Calculated properties

Compound & Symmetry & Method & Result & experimental value \\
\hline
AlV4S8 & F-43m & B3LYP & spin moment per V atom 1.68 μB & - \\
La₂Ti₂O₇ (lanthanum dititanate) & P2₁ & r²SCAN+rVV10 & static dielectric constant κ 55.5 & static permittivity 47 ((110) layered perovskite, at microwave frequency) \\
2H-SnS2 & P-3m1 & r²SCAN+rVV10 & atomization energy per atom 3.73 eV per atom & cohesive energy 3.49 eV per atom (heats of formation) \\
A15 V₃Ge & - & r²SCAN+rVV10 & magnetic moment 0.12 Bohr magnetons per atom & - \\